Computed values

crystal  symmetry  system  method  remark  result
reaction of adsorbed H₂ with adsorbed I to give adsorbed HI and adsorbed H on Mo(321) pre-covered with 6.3 I atoms per nm²  -  1.11 nm² cell  harmonic transition-state theory on rev-vdW-DF2  this method missed its lab check on clean surfaces' barriers; an adsorbed state may be short-lived; only an estimate, as no saddle converged  log10 of the forward rate constant in s⁻¹ (200 °C, per site at unit coverages) -6.9; log10 of the forward rate constant in s⁻¹ (300 °C, per site at unit coverages) -4.2; log10 of the forward rate constant in s⁻¹ (400 °C, per site at unit coverages) -2.3; log10 of the backward rate constant in s⁻¹ (300 °C, per site at unit coverages) 5.1
atomic I adsorbed on Si-terminated tetragonal MoSi₂(112) precovered with 6.5 I per nm²  -  1.24 nm² cell  rev-vdW-DF2  the surface itself rearranges; the layer rearranges into a higher form than its reference, and a lower one may exist; the layer has a lower arrangement that the search missed  net Bader charge on the adsorbate -0.30 e; work function change on adsorption -0.20 eV; highest harmonic wavenumber of the adsorbate 136 cm-1
pristine Rh(111) slab  -  band of the antisymmetric N-C stretch of CH3 bonded to N (mixed with the rock of CH3 bonded to N; the higher in wavenumber of 2 such; one mode per cell) at the reacting site before the step NMe2* + H* → HNMe2 (earlier: HNMe2 dissociates at a bond to H), 1.0 nm² cell  r²SCAN+rVV10  such values missed their lab check in r2SCAN+rVV10  harmonic wavenumber 1135 cm-1
extra hydrogen atom in an interstitial position near the boundary between Al₂O₃ (amorphous) and WSe₂ (monolayer)  -  4.8 Å into the amorphous Al2O3 from interface 1, bonded to 1 O at charge +1, bonded to 2 Al at charge -1  TASK  one site in one model; shallow levels aren't counted; includes a wider rearrangement of the stack; its depth differs with its charge  stable charge with the Fermi level at the VBM of monolayer WSe2 1 e; stable charge with the Fermi level at the CBM of monolayer WSe2 -1 e
amorphous In-Zn oxide (In:Zn = 5:1)  -  O atom (neighbours In at 2.18 Å (which has 6 O), In at 2.19 Å (5 O), In at 2.21 Å (5 O), In at 2.36 Å (5 O); 3.35 Å from the defect) at an O vacancy holding one H (charge +1; as H on metal; the missing O was bonded to 1 In and 2 Zn; nearest metals Zn at 1.8 Å, Zn at 1.9 Å, In at 2.0 Å, In at 3.2 Å and In at 3.7 Å)  r2SCAN  such values missed their lab check; a learned potential made the glass; the sign means little, as η is near 1  quadrupole coupling C_Q of ¹⁷O 1.89 MHz; field-gradient asymmetry η 0.96
amorphous oxide with a metal composition of In:Ga:Zn = 3:1:2  -  O atom (of a hydroxyl; neighbours Zn at 2.08 Å (which has 5 O), In at 2.16 Å (6 O); H at 0.976 Å; 0.98 Å from the defect) at interstitial H (charge +1; as a hydroxyl; nearest metals In at 2.4 Å, In at 2.4 Å, Ga at 2.4 Å, Zn at 2.6 Å and Zn at 3.2 Å)  r²SCAN ΔSCF  a learned potential made the glass; without the cell's charged background, about 0.2 eV higher per unit of positive charge  core-level O 1s binding-energy shift (relative to its element's mean in the defect-free film) 0.99 eV
a-InGaO (In:Ga = 1:1)  -  O atom (bonded to 2 In and 1 Ga; 3.80 Å from the defect) at an O vacancy holding one H (charge +1; as H on metal; the missing O was bonded to 3 Ga; nearest metals Ga at 1.7 Å, Ga at 2.0 Å, Ga at 2.3 Å, Ga at 3.3 Å and In at 3.5 Å)  r2SCAN  not checked against measurements; a learned potential made the glass; without the cell's charged background, about 0.2 eV higher per unit of positive charge; with the core hole its sign may differ  initial-state O 1s binding-energy shift (relative to its element's mean in the defect-free film) -0.04 eV; initial-state O 1s binding-energy shift (relative to the same atom without the defect) -0.04 eV
periclase (magnesium oxide)  -  Fe incorporated on the Mg sublattice (Fe_Mg), charge -1, spin 3/2, about D2h symmetry, nucleus: Mg with 6 O at 2.00 to 2.11 Å, 4.22 Å from the atom with the most spin, mean of 4 alike  HSE06  the isotropic part lacks core polarization  isotropic ²⁵Mg hyperfine coupling a -0.74 MHz; axial ²⁵Mg hyperfine coupling b (A∥ = a + 2b) -0.10 MHz
ferroelectric Pca2_1 Hf₀.₅Zr₀.₅O₂(001) film sandwiched between O-terminated IrO₂(100) electrodes under short-circuit conditions  -  6 cation planes thick, ordered alloy, rutile IrO2 strained to fit the film, abrupt single-domain model, polarization counted from cubic fluorite, polarity named as it started, at the interface that the polarization points toward  r²SCAN+rVV10  not checked against measurements; the film distorted out of its phase; the film reconstructed here  areal density of contacts from the film's Zr to the electrode's Ir 7.6 per nm²; shortest length of contacts from the film's Zr to the electrode's Ir 2.99 Å; mean length of contacts from the film's Zr to the electrode's Ir 3.29 Å
Si-O bond breaking by H₃PO₄(aq) in SiO₂ modeled as a Si(OH)₃-OSi(OH)₃ cluster  -  no further explicit waters, etchant at 1 mol/L, associative path  PBE0-D3(BJ)/SMD//B3LYP-D4  this method missed its lab check; the vibrations don't confirm a saddle  Gibbs energy of the second transition state relative to the separated reactants (Si-O breaks, 25 °C) 67.8 kJ/mol
α-cristobalite SiO2(101) with 4.9 single silanols per nm²  -  Cl atom (in a molecule with no bond to the surface; bonded to Hf; one of 2 alike) of intact adsorbed HfCp2Cl2, coverage 0.61 per nm²  r²SCAN on r²SCAN+rVV10 geometries  -  Bader charge of Cl (ground state) -0.65 e; Bader charge of Cl (with the core hole, counting its charge) 0.07 e; adsorbate's gain of Bader electrons with the core hole (which overstates the charge transfer) 0.05; range of the initial-state Cl 2p3/2 shifts over the like atoms (highest less lowest) 0.31 eV
SnO₂ (P42/mnm) doped on the Sn site at an atomic ratio V/(V+Sn) of 4.17% (1.1×10²¹ cm⁻³)  -  periodic array of neutral dopants, at the undoped r2SCAN lattice, no spin-orbit coupling  TASK on r²SCAN geometries  not checked against measurements  mean energy of the lowest minority-spin V d level in the conduction band (above the valence band edge) 3.54 eV; bottom of the lowest minority-spin V d level in the conduction band (above the valence band edge) 3.38 eV; top of the lowest minority-spin V d level in the conduction band (above the valence band edge) 3.67 eV; filling of the lowest minority-spin V d level in the conduction band 0.0 %; share on V of the lowest minority-spin V d level in the conduction band 84 %
bulk AlP (F-43m) in which 1.56% of the phosphorus sites are occupied by selenium (impurity density 3.8×10²⁰ cm⁻³)  -  periodic array of neutral dopants, at the undoped r2SCAN lattice, no spin-orbit coupling  HSE06 on r²SCAN geometries  not checked against measurements  Fermi level above the conduction band edge (undoped host with as many electrons in jellium) 0.245 eV
Si₀.₅Ge₀.₅(100) with OH and H coadsorbed at the Si and Ge sites, respectively, of every dimer, on alternate sides of the row  -  N atom (in C8H26N4Sn; bonded to 2 C and Sn; accepting an H bond from O) of reacted Sn(NMe2)4 (turned into C8H26N4Sn (with H2 from the slab, on Ge)), coverage 0.82 per nm²  HSE06 ΔSCF on r²SCAN+rVV10 geometries  its lab check passed, but had no case like this; one random arrangement of the alloy; other products may be lower  core-level N 1s binding energy (from the vacuum level of the adsorbate-free surface, calibrated to one measured line) 402.98 eV
beta-gallium oxide  -  vacancy–Hf defect pair (V_Ga–Hf_Ga), on the Ga site with 4 O neighbours at a mean 1.84 Å and the Ga site with 4 O neighbours at a mean 1.84 Å, net spin 2 μB at charge +2 and 1 μB at charge +1  HSE06  one charge is never the lowest (negative U); the pair isn't bound at some charges; the carrier changes its orbital on the way; one vibration describes it poorly; the host also self-traps holes; such barriers missed their lab check, and real ones can be far lower  Marcus capture barrier (hole capture at charge +1) 0.07 eV
rhombohedral yttrium oxyfluoride  R-3m, No. 166  interstitial Ni (Niᵢ), with the pure elements as reservoirs  HSE06  a lower state may be missing; a hybrid suits this metal reservoir poorly; not checked against measurements  formation energy with Fermi level at valence band top (charge 0) 4.40 eV; formation energy with Fermi level at valence band top (charge -2) 16.13 eV
amorphous oxide with a metal composition of In:Ga:Zn = 10:1:1  -  O atom (bonded to 3 In and 1 Ga at 1.99 to 2.48 Å), defect-free, quenched sample 6  r²SCAN with semicore states  such values missed their lab check; a learned potential made the glass; the sign means little, as η is near 1  quadrupole coupling C_Q of ¹⁷O -3.00 MHz
an O vacancy near the interface of amorphous La2O3 on amorphous SiO2  -  1.8 Å into the amorphous La2O3 from interface 1, at a site bonded to 4 La  HSE06  one site in one model; the glass itself may hold the carrier; the defect moves or rebonds away from this site; not converged with the cell's size; a lower structure may be missing; this method missed its lab check  transition level above valence band of amorphous La2O3 (+2/0) 4.35 eV; transition level below conduction band of amorphous La2O3 (+2/0) 0.38 eV; transition level above valence band of amorphous SiO2 (+2/0) 6.43 eV; transition level below conduction band of amorphous SiO2 (+2/0) 1.04 eV
bare Si(100), with buckled dimers (p(2×2))  -  Cl atom (bonded to Mo) of intact adsorbed MoCl5, coverage 0.85 per nm²  r²SCAN+rVV10  may be in another magnetic state; at best metastable, as a reacted form is lower  bond length Cl-Mo 2.28 Å; height above the adsorbate-free surface's top heavy atom 3.8 Å
ditantalum nitride  P-3m1, No. 164  suspended (10-10)-oriented film, 1.78 nm in thickness,, 20 atomic layers, both faces Ta-terminated and cut 0.89 Å above the next Ta layer, 300 K, current along [1-210]  r2SCAN  not checked against measurements; magnetic here, unlike the bulk, perhaps spuriously; functionals differ widely on its moments  ballistic conductance per width 10.8 G₀/nm; ballistic conductance per cross-sectional area 0.473 ×10¹⁵ S/m²; ratio to the bulk's ballistic conductance per area 0.672; ratio to the bulk's conductivity (at the same constant relaxation time) 0.355; share of the ballistic conductance in the better-conducting spin channel 50 %
amorphous phase of GeSe₂  -  reaction Ge-Se + NH3 → Ge-NH2 + H-Se of one molecule with one Ge-Se bond, at one 2.4 Å bond picked for a low transition state, with the attacked Ge bonded to 4 Se, and the leaving Se to 2 Ge at an angle of 79° to the bond  PBE0-D3(BJ) on r²SCAN+rVV10 geometries  a learned potential made the glass; a higher saddle may lie on the way  computed gap of the cell at Γ (at the transition state) 2.39 eV
pristine Ru(0001) slab  -  band of the Al-C stretch of CH3 bonded to Al (one mode per cell) at the reacting site after the step AlMe2(OiPr) → AlMe(OiPr)* + Me*, 1.0 nm² cell  r²SCAN+rVV10  the product may have lower forms  mean length of the stretching bonds 1.958 Å; Cartesian force constant between the bond's two atoms (along the bond) 11.4 eV/Å²; share of the named motion in the band 75 %
tetragonal (P42/nmc) HfO2 with Y on 12.5% of the cation sites and compensating vacancies on 3.12% of the O sites  -  clamped to the polar phase's (111) plane at -2% biaxial strain, in its own lowest orientation, one quasi-random Hf28Y4O62 cell  r²SCAN+rVV10  this method missed its lab check; the tetragonal cell is distorted, and is tetragonal only on average  mean static permittivity (at fixed strain) 40.3; static permittivity normal to the film (at fixed strain, with its fourfold axis at about 55° to the film's normal) 63.0; lowest principal static permittivity (at fixed strain) 24.3; middle principal static permittivity (at fixed strain) 28.7; highest principal static permittivity (at fixed strain) 68.0
diamond-cubic germanium  -  substitutional Te (Te_Ge), in its lowest form at each charge  DD-r²SCAN  -  isotropic principal value of the elastic dipole (positive if it expands the crystal) (charge +2, Fermi level at the valence band top) 8.6 eV